Calculated properties

formula	symmetry	case	method	remark	result
Zr₂Te₃	#12	-	r2SCAN+rVV10	-	mean atomic volume 28.1 Å³/atom
Be₅Co₃	#229	(110) face	r2SCAN	on the CoBe3 side of (110), with the saddle 0.05 eV below the gas	activation barrier E_a for dissociative adsorption of H₂O(g) calculated with the r2SCAN functional 0.00 eV
Re₂CrO₈	#164	-	r2SCAN	-	K_0 34 GPa
α-BaZrP₂O₈	#12	-	r2SCAN+rVV10	-	K_0 61 GPa
AuIrBa₆	#12	-	r2SCAN	-	magnetic moment per atom 0.00 μB/atom
SrAl2SiO3N2	P212121	-	HSE06	-	calculated smallest direct band-gap energy E_g,dir 5.29 eV
IrLa₂O₆	#14	-	r2SCAN	-	K_0 81 GPa
Ag2CdSnTe3Se	Cm	(010) surface	r2SCAN	-	non-dissociative CH₄ adsorption energy with the r2SCAN functional -0.15 eV
ZnBeSi₂P₄	#82	-	HSE06	-	magnetic moment per atom 0.00 μB/atom
Mo₃Ta₂Si	#194	-	r2SCAN+rVV10	-	modulus of rigidity 111 GPa; Young's modulus (Y) 290 GPa
Al7W8TcO32	Cm	-	r2SCAN+U	-	modulus of rigidity 134 GPa; Young's modulus (Y) 338 GPa
BaLiN	#62	-	r2SCAN	-	K_0 44 GPa
Pt₁₅MoB₁₆	#8	dilute Mo impurity	r2SCAN	-	impurity solution enthalpy 0.22 eV; E_sol(dopant) at the solubility limit 1.57 eV; volume change per dopant atom -0.9 Å^3; E_b (solute–vacancy) 0.26 eV
BiSc₂Te	#57	(210) face	PBEsol	-	WF 4.17 eV
Ca₃C₃Cl₂	#63	-	r2SCAN	-	formation energy per atom -1.25 eV/atom
ZnSiBiSb	#160	-	PBEsol	-	ρ 6.11 g/cc; energy above the lowest-energy combination of other phases 245 meV/atom; electronic DOS g(E_F) 0.32 per eV per atom